Q: What does DFT (r2SCAN) give for Sc4Zr5C6N2HF in R3m, rhombohedral?
A: The incompressibility is 181 GPa.

Task: estimate the DFT (r2SCAN) result for H7 Ni8 in Fm-3m, cubic.
Answer: incompressibility 219 GPa

Task: estimate the DFT (r2SCAN) result for Sm3IrIn5 in P321.
Answer: incompressibility 69 GPa

Q: What does r2SCAN+rVV10 give for Br31 Co1 Zr16 in R3m, rhombohedral?
A: The incompressibility is 35 GPa.

Q: What does DFT (r2SCAN) give for Be2 C3 Si2 in I-4m2, tetragonal?
A: The incompressibility is 220 GPa.

Q: What does r2SCAN+rVV10 give for Bi2 Cl3 Nb1 O4 in P21/m, monoclinic?
A: The incompressibility is 46 GPa.

Q: What does r2SCAN+D4 give for La2O2(CO3) in C2/c?
A: The incompressibility is 116 GPa.

Task: estimate the DFT (r2SCAN) result for Li1 N3 Si1 Ti1 in Cc, monoclinic.
Answer: incompressibility 121 GPa

Q: What does r2SCAN+rVV10 give for Co1 Nd1 Si1 in P4/nmm, tetragonal?
A: The incompressibility is 74 GPa.

Task: estimate the DFT (r2SCAN) result for IrAg27Al4 in Pm-3m.
Answer: incompressibility 112 GPa

Task: estimate the DFT (PBEsol) result for L12 Pt3Sn in Pm-3m, cubic.
Answer: incompressibility 230 GPa

Task: estimate the r2SCAN+D4 result for SbO2(OH)·H2O in Pc, monoclinic.
Answer: incompressibility 59 GPa

Q: What does DFT (r2SCAN) give for Pb1 Pd1 Tl1 in Fmmm, orthorhombic?
A: The incompressibility is 67 GPa.

Task: estimate the DFT (r2SCAN) result for Hf7 Ni2 O12 in I-4m2, tetragonal.
Answer: incompressibility 199 GPa

Q: What does DFT (PBEsol) give for Hf3 Pd4 Zr4 in P4/nmm, tetragonal?
A: The incompressibility is 141 GPa.

Task: estimate the DFT (r2SCAN) result for Ge3 Mn2 O18 Sr6 Ti1 in P3m1, trigonal.
Answer: incompressibility 192 GPa